Computed values

At the LAK on r2SCAN geometries level, a Zn atom (bonded to 4 O at 1.88 to 2.03 Å) in amorphous InGaZnO4 of low density (4.75 g/cm³) (defect-free, quenched sample 6) (remark: such values missed their lab check; a learned potential made the glass; the sign means little, as η is near 1) shows a ⁶⁷Zn C_Q of -17.4 MHz.